First-principles data

Within PBEsol, rhombohedral NaLuS2 (sodium lutetium sulfide) [R-3m] (under uniaxial strain of +3% in the [1-100] direction) is found to have a lowest Γ-point phonon frequency excluding acoustic modes (imaginary reported as negative) of 115.2 1/cm.